Calculated properties

formula, case, functional, remark, I 3d5/2 binding energy plus the adsorbate-free surface's work function minus the 3d5/2 binding energy of I bonded to Hf in gaseous HfI4 [eV], "ΔBE_initial(I 3d5/2) vs. I bonded to Hf in HfI4(g), with Φ of the adsorbate-free surface added [eV]", "screening term in ΔE_B(I 3d5/2) relative to Hf-bound I in HfI4(g), with the adsorbate-free work function φ added to the Fermi-referenced E_B [eV]"
clean Ir(111) surface, "I atom (bonded to 3 Ir of the surface) of reacted HfI4 (split into HfI3 (on Ir) and I (on Ir)), areal coverage of 0.98 per square nanometer", r2SCAN ΔSCF on r2SCAN+rVV10 geometries, not checked against measurements; other products may be lower, -0.92, 1.98, -2.90